Calculated properties

Experiment gives unstrained ZrO2 (tetragonal, P42/nmc) a band gap of 5.8 eV. Calculations on ZrO2 (P42/nmc) (+3% uniaxial strain along [100], other dimensions held) with HSE yield a computed energy band gap of 5.45 eV.

Calculations on ordered SnPtS<sub>3</sub>Te<sub>0.5</sub>Se<sub>0.5</sub> (#8) with HSE06+D3(BJ) yield a computed energy band gap of 1.05 eV.

With r²SCAN, we obtain for AcInO<sub>4</sub>Sr (#107) a computed minimum direct band gap of 4.086 eV.

Calculations on Au3Cu5 (Cmmm) (at 3 GPa) with EAM (force field) yield a minimum optical phonon frequency ω<sub>min</sub> at the Γ point (imaginary modes negative) of 54.01 cm-1.